Computed values

We ran r2SCAN meta-GGA on an O atom (bonded to 2 Ga and 2 Zn at 1.86 to 2.14 Å) in a-InGaZnO (In:Ga:Zn = 1:1:2) (quenched sample no. 3, free of defects) (remark: such values missed their lab check; a learned potential made the glass) and found that its ¹⁷O quadrupolar coupling constant C_Q is 3.18 MHz and its quadrupolar asymmetry is 0.13.
When tricarbonyl(trimethylenemethane)ruthenium adsorbed on bare NiSi(010), in the setting Pnma, whose b is the shortest axis (1.13 nm² cell) is calculated with RPBE//r2SCAN+rVV10 (remark: not checked against measurements; a lower, reacted state exists; the adsorbed molecule has a nearly broken bond; the slab has a lower form), the adsorption energy for molecular (undissociated) adsorption, negative if favorable is 0.27 eV.
We ran transition-state theory on r2SCAN+rVV10 on one adsorbed Cu atom at a step along the close-packed direction of Cu(100) with an alternating Cu–Mg edge (remark: this method missed its lab check on barriers; the search for paths was incomplete; the adatom is metastable, as it's lower once it enters or rearranges the surface; the added element's arrangement is assumed) and found that its Γ_edge per path for hops along the step foot at 25 °C is 450 s⁻¹, its Γ_edge per path for hops along the step foot at 100 °C is 45000 s⁻¹, its Γ_edge per path for hops along the step foot at 250 °C is 8.3e+06 s⁻¹ and its Γ_edge per path for hops along the step foot at 400 °C is 1.5e+08 s⁻¹.
We ran r2SCAN meta-GGA on a Zn atom (bonded to 4 O at 1.95 to 2.09 Å) in amorphous In-Ga-Zn oxide (In:Ga:Zn = 3:1:1) (defect-free, quenched sample 4) (remark: such values missed their lab check; a learned potential made the glass) and found that its ⁶⁷Zn C_Q is 20.0 MHz and its quadrupolar asymmetry is 0.73.
We ran binary-encounter-Bethe (BEB) theory on Hartree-Fock orbitals with an ωB97M-V threshold on gaseous CHCl3 (name: trichloromethane) (remark: not checked against measurements) and found that its electron energy at the ionization cross section maximum is 73 eV.
We ran r2SCAN+rVV10 on the band of the Si-O stretch of OH bonded to Si (the lower in wavenumber of 2 such; 2 modes per cell) on a-Si2N2O with 1.7 NH2, 3.4 OH and 3.4 NH surface sites per nm² (cell covering 1.2 square nanometres) (remark: not checked against measurements; one small patch, and a learned potential made the glass) and found that its absolute IR intensity A per cell (E-field perpendicular to the surface) is 12 km/mol.
When a Ca interstitial defect in monoclinic InGaZnO4 [P2/m, no. 10] (cation-ordered cell, lowest-energy image of the migration path) is calculated with HSE06 hybrid DFT (remark: a rival form or path lies close; not checked against measurements), the algebraically smallest eigenvalue of P_ij, the elastic dipole tensor, in the +2 charge state with E_F at the valence-band edge (positive if the crystal expands) is 14.9 eV, the intermediate principal value of the force dipole tensor (elastic dipole, positive for dilation of the crystal) in the +2 charge state, E_F at the valence band top is 26.3 eV and the maximum eigenvalue of the elastic dipole tensor P_ij for q = +2 and E_F = E_VBM (positive = expansive) is 41.6 eV.
When the reaction CH2C(C)O* + O* → CHC(C)O* + OH* on Rh(211) is calculated with harmonic transition-state theory on RPBE//rev-vdW-DF2, the log10 of the forward rate constant in s⁻¹ at 200 °C, per site at unit coverages is -6.5, the log10 of the forward rate constant in s⁻¹ at 300 °C, per site at unit coverages is -3.1, the log10 of the forward rate constant in s⁻¹ at 400 °C, per site at unit coverages is -0.7 and the log10(k_rev/s⁻¹) at 300 °C, per site at unit coverages is -5.4.
We ran transition-state theory on PBEsol on a single cobalt adatom on the (110) surface of molybdenum whose outermost layer is 25 at.% cobalt (remark: not checked against measurements; the added element's arrangement is assumed; the prefactor is assumed, and may be tenfold off) and found that its atomic exchange rate per path, adatom with surface atom, at 25 °C is 15000 s⁻¹, its atomic exchange rate per path, adatom with surface atom, at 100 °C is 700000 s⁻¹, its atomic exchange rate per path, adatom with surface atom, at 250 °C is 5.8e+07 s⁻¹ and its atomic exchange rate per path, adatom with surface atom, at 400 °C is 6.7e+08 s⁻¹.
When a Zn atom (bonded to 4 O; 3.37 Å from the defect) at interstitial H (charge -1; as H on metal; nearest metals In at 1.9 Å, In at 2.2 Å, In at 2.5 Å, In at 2.6 Å and Zn at 3.2 Å) in amorphous In-Ga-Zn oxide (In:Ga:Zn = 4:1:1) is calculated with HSE06 on r2SCAN geometries (remark: such values missed their lab check; a learned potential made the glass; usually not the lowest form at this charge; includes a lasting rearrangement of the glass), the ⁶⁷Zn C_Q is -21.9 MHz.
When Ni substitutional at the Se site of freestanding single-layer InSe is calculated with dielectric-dependent range-separated hybrid r2SCAN, the most stable charge state for E_F at midgap is 0.00 e, the highest stable charge state is 1 e and the lowest stable charge state is -1 e.
When an O atom (neighbours In at 2.12 Å (which has 5 O), In at 2.13 Å (5 O), In at 2.21 Å (5 O), In at 2.44 Å (6 O); 1.59 Å from the defect) at an O vacancy (charge +2; the missing O was bonded to 3 In; nearest metals In at 2.3 Å, In at 2.4 Å, In at 2.5 Å, In at 2.8 Å and Ga at 3.7 Å) in non-crystalline In-Ga oxide of metal composition In:Ga = 3:1 (1 eV smearing, energy calibration from the experimental ZnO peak position) is calculated with r2SCAN with a full core hole (remark: not checked against measurements; a learned potential made the glass), the σ_peak (O K-edge absorption, 1st of 5 peaks) is 1.24 Mb, the O K-edge XAS peak cross-section (peak 2 of 5) is 0.63 Mb, the O K-edge XANES peak cross-section (peak 3 of 5) is 0.52 Mb, the oxygen K-edge X-ray absorption cross section at peak 4 of 5 is 0.41 Mb and the oxygen K-edge X-ray absorption cross section at peak 5 of 5 is 0.39 Mb.